* CdTe (F-43m) with In on 3.12% of the Cd sites (4.5×10²⁰ cm⁻³), periodic array of neutral dopants, at the undoped r2SCAN+rVV10 lattice, site symmetry -43m: r2SCAN (remark: not checked against measurements) mean nearest-neighbour distance of indium 2.930 Å, displacement of the In atom from its ideal lattice site 0.00 Å, total magnetization per dopant atom 0.88 μ_B, average nearest-neighbor distance of the replaced atom in the undoped crystal 2.822 Å